First-principles data

Q: What does LAK on r²SCAN geometries give for a Ga atom (bonded to 4 O; 3.33 Å from the defect) at an O vacancy (charge 0; the missing O was bonded to 1 In, 1 Ga and 1 Zn; nearest metals Ga at 1.5 Å, In at 1.9 Å, Zn at 2.2 Å, Ga at 3.3 Å and Ga at 3.4 Å) in a-InGaZnO₄ at a low density of 4.75 g/cm³ (remark: such values missed their lab check; a learned potential made the glass)?
A: The ⁷¹Ga QCC (C_Q) is 15.2 MHz.

Q: What does RPBE give for the Σ5 [001] (430)/(100) asymmetrical tilt grain boundary in face-centered cubic gold (remark: the same calculation in r2SCAN missed its lab check)?
A: The excess energy of the grain boundary per unit area is 0.321 J m⁻².